Calculated properties

| Crystal | Space group | Functional | Remark | Result | measured |
|---|---|---|---|---|---|
| CaTi2O4-type magnesium chromite | - | optB86b-vdW | in its own antiferromagnetic order | net magnetization 0.0 Bohr magnetons per atom | - |
| Ba2YCu4O8 | Cmmm | r2SCAN+D3 | - | orientation-averaged shear modulus G 52.4 GPa; E (polycrystalline average) 138 GPa; Poisson coefficient ν in the isotropic approximation 0.315; C$_{11}$ 294 GPa; C$_{12}$ 81.0 GPa; C$_{13}$ 114 GPa | - |
| NaBH4 | P42/nmc | RPBE | - | bulk modulus B 15 GPa | bulk modulus = 22.2 GPa (tetragonal) |
| Li3NiCoMnO6 | C2 | r2SCAN+rVV10 | the highest of several in any direction; with HSE06's ε∞ | LO phonon frequency at Γ 710 1/cm | - |